one Mn atom on a free-standing octahedral (1T) SnS2 monolayer missing one S atom from the upper face and a nearest S atom from the lower face by RPBE on r2SCAN+rVV10 geometries (remark: the same calculation in r2SCAN+rVV10 missed its lab check; a lower state that displaces an atom of the sheet isn't counted) → lowest-energy-site energy with respect to an adatom on the pristine monolayer -0.46 eV